Computed values

crystal & space group & functional & average volume per atom [Å³/atom] \\
\hline
Ti₃Y₂O₈Cl₂ & Pbcn, No. 60 & r2SCAN meta-GGA & 13.8 \\
Bi₃Sn₃Cu₂La₁₀ & P6̄2m, No. 189 & r2SCAN+rVV10 & 30.9 \\